clean TiN(100) surface with an adsorbed Cu_3 cluster, unreacted with the surface by PBEsol (remark: the same calculation in r2SCAN+rVV10 missed its lab check) => energy of the heaped or upright form less the flat-lying form 0.07 eV